clean C54-TiSi2(001), HfCl4 adsorbed on a full inhibitor layer of butylphosphonic acid (bound by BuPO3H2 → PC4H10O3* + H*; 3.8 per nm²), less one molecule per cell,, 1.57 nm² supercell / r2SCAN+rVV10 (remark: not checked against measurements; includes a rearrangement of the surface; the slab has a lower form) / molecular adsorption energy (negative if bound) -1.94 eV
otherwise H-passivated Si(110) surface, reaction H2O(g) → OH* + H* (dissociative adsorption) at two bonded surface atoms (bare Si and bare Si), 1.25 nm² surface cell / transition-state theory on r2SCAN+rVV10 (remark: this method missed its lab check on barriers) / log10 of the rate constant of crossing the barrier in s⁻¹ (from the adsorbed state, 1000 °C) 11.3
amorphous 4:2:3 indium-gallium-zinc oxide, O atom (bonded to 2 In and 1 Ga at 1.83 to 2.14 Å), defect-free, melt-quenched sample 4 / r²SCAN (remark: such values missed their lab check; a learned potential made the glass) / quadrupole coupling C_Q of ¹⁷O 4.90 MHz / field-gradient asymmetry η 0.13
Al-terminated RuAl(100) slab with W substituted at one Al site 2.8 Å below the surface / rev-vdW-DF2 (remark: this method missed its lab check on pure metals) / substitution energy (W taken from solid W, Al returned to solid Al) 0.62 eV / segregation energy (from the like site 5.8 Å deep, negative if this site is favored) 0.30 eV
β-Si3N4(0001) with surface group densities of 6.0 nm⁻² for NH2 and 6.0 nm⁻² for NH, etch step (*N)2SiF2 + COF2(g) → (*N)SiF3 + *N(COF) (COF2 breaking the Si-N back bond; once the site has reacted with 1 HF; the site also has a dative bond to *NH2), 1.50 nm² surface cell / rev-vdW-DF2//r2SCAN+rVV10 (remark: not checked against measurements) / adsorption energy before reaction (negative if bound) -0.40 eV / reaction energy (from the separated reactants to the product) 0.04 eV
clean molybdenum (110) surface, diethylzinc adsorbed on a full inhibitor layer of (dimethylamino)trimethylsilane (bound by SiMe3(NMe2) → SiC5H14N* + ½ H2; 2.0 per nm²), 1.54 nm² supercell / transition-state theory on rev-vdW-DF2//r2SCAN+rVV10 (remark: not checked against measurements; the adsorbed precursor has a lower state, perhaps behind a barrier; the inhibitors move aside, over an unknown barrier; with estimated vibrations) / Arrhenius activation energy of molecular desorption (250 °C) 0.80 eV / log10 of the rate constant of molecular desorption in s⁻¹ (150 °C) 7.4 / log10 of the rate constant of molecular desorption in s⁻¹ (250 °C) 9.2 / log10 of the rate constant of molecular desorption in s⁻¹ (350 °C) 10.5
pair of neutral F and Cs atoms in vacuum, pair energy minus the sum of the isolated-atom energies, lowest state found / scalar-relativistic CCSD(T) (remark: not checked against measurements) / interaction energy (0.5 Å apart) 961.4 eV / interaction energy (0.6 Å apart) 555.1 eV / interaction energy (0.7 Å apart) 342.8 eV / interaction energy (0.8 Å apart) 213.9 eV / interaction energy (0.9 Å apart) 130.0 eV / interaction energy (1 Å apart) 77.84 eV
fcc Ir(111)/O/fcc Ir(111) junction with 15.6 O atoms per nm², order bottom → top, close-packed rows parallel, leads in twin relation / PBEsol + Landauer transport (remark: the same calculation in r2SCAN missed its lab check on sharp joins of pure metals; an idealized interface; a lower structure may exist) / specific resistance 0.699 fΩ m² / mean electron reflection probability 57.0 % / Landauer conductance per area 0.8154 ×10¹⁵ S/m²
*H2O → *OH + *H over Rh(111) / rev-vdW-DF2 (remark: not checked against measurements) / reaction energy (each species adsorbed separately) -0.03 eV
the aqueous conversion of [Cu(C5H7O2)(H2O)4]⁺ (octahedral, doublet, ligand bound by 2 carbonyl O) to [Cu(C5H7O2)(H2O)2]⁺ (square planar, doublet, ligand bound by 2 carbonyl O), balanced by liquid water; ligand, in any protonation state: acetylacetonate / PBE0-D3(BJ)/SMD//B3LYP-D4 with no outer waters (remark: not checked against measurements) / standard Gibbs energy change at 25 °C -0.6 kJ/mol
gas-phase protolysis Ru(CH3)Cp(CO)2 + HCl → RuCpCl(CO)2 + CH4 / transition-state theory with Eckart tunneling on r2SCAN-D4//ωB97X-D3(BJ) (remark: the same calculation in ωB97M-V missed its lab check on rates; one step's saddle wasn't found in DFT) / log10 of the rate constant in cm³ molecule⁻¹ s⁻¹ (100 °C, high-pressure limit) -24.2 / log10 of the rate constant in cm³ molecule⁻¹ s⁻¹ (200 °C, high-pressure limit) -21.9 / log10 of the rate constant in cm³ molecule⁻¹ s⁻¹ (300 °C, high-pressure limit) -20.3 / log10 of the rate constant in cm³ molecule⁻¹ s⁻¹ (400 °C, high-pressure limit) -19.2
Pd(111) with one Pd atom 2.3 Å below the surface replaced by Br / BEEF-vdW on rescaled rev-vdW-DF2 geometries (remark: the same calculation in rev-vdW-DF2 missed its lab check on pure metals) / substitution energy (Br taken from gaseous HBr minus ½ H2, Pd returned to solid Pd) 1.46 eV / segregation energy (from the like site 4.5 Å deep, negative if this site is favored) 0.01 eV